First-principles data

| Crystal | Space group | System | Theory | Remark | Result |
|---|---|---|---|---|---|
| interstitial Mg impurity in hydrogenated silicon carbonitride dielectric (amorphous SiCN:H, [H] = 39 at.%) | - | defect charge 0, energetically preferred site of each cell, arithmetic mean over cells | DFT (r2SCAN) | this method missed its lab check; the glass is a bond-switching model | distance from Mg to its nearest atom 1.90 Å |
| interstitial metal atom, Mg, in a-SiN:H with hydrogen concentration of 20 at.% | - | defect charge 0, energetically preferred site of each cell, arithmetic mean over cells | DFT (r2SCAN) | this method missed its lab check; the glass is a bond-switching model; the guest binds to a flaw of the glass in some cells | distance from Mg to its nearest atom 1.97 Å |
| an extra Mg atom in amorphous Si2N2O | - | charge +1, mean over cells' lowest sites | DFT (r2SCAN) | this method missed its lab check; a learned potential made the glass; the guest binds to a flaw of the glass in some cells; charge or spin leaves the guest in some cells | distance from Mg to its nearest atom 1.91 Å |
| Cu | Fm-3m | Mg on Cu's site at the 1/2⟨110⟩ 60° dislocation, Burgers vector 1/2⟨110⟩, line along ⟨110⟩, glide plane (111), one defect per 7.6 Å of line | DFT-PBEsol | - | distance from Mg to its nearest atom (at the core) 2.52 Å; Löwdin charge of Mg (at the core) 0.93 e; distance of its best site from the core's centre 3.5 Å; excess Voronoi volume of its best site in the clean core 5.9 % |